Calculated properties

| compound | symmetry | system | functional | remark | result |
|---|---|---|---|---|---|
| amorphous Si3N4 with 4.3×10¹⁴ cm⁻² NH2 and 4.3×10¹⁴ cm⁻² NH | - | reaction NH2* + CF3C2H4SH → C3H4F3S* + NH3, 1.16 nm² cell | ωB97M-V//r2SCAN+rVV10 | not checked against measurements; its edge-sharing tetrahedra may be unusually reactive; one patch of a glass that a learned potential made; the slab has a lower form | energy of the adsorbed products relative to the separated reactants -0.90 eV; reaction energy including product desorption, relative to the separated reactants -0.36 eV; product desorption energy 0.54 eV |
| gas-phase dissociative ionization e⁻ + SiMe2(OSiH3) → SiMe2⁺ + SiH3O + 2 e⁻ | - | - | ωB97M-V//ωB97X-D3(BJ) | not checked against measurements | 0 K thermochemical limit for the reaction 12.13 eV |
| AuAl2 | Fm-3m, cubic | H interstitial, most stable site, H next to 1 Au and 2 Al | r2SCAN | rough, from a coarse k-mesh | relaxation volume 3.8 Å^3 |
| gas-phase dissociation GaPhCl2⁺ → GaCl2⁺ + Ph | - | - | ωB97M-V//ωB97X-D3(BJ) | not checked against measurements | dissociation energy at 0 K 2.51 eV |